Simulation summary

compound & space group & functional & hole eff. mass (directional harmonic avg.) [m0] \\
\hline
Sb6S4Te5 & C2/m & r2SCAN meta-GGA & 0.599 \\